DFT results

We ran DFT (PBEsol) on Br5K2MoO (space group I4mm) and found that its net spin moment is 0.1 μB per atom.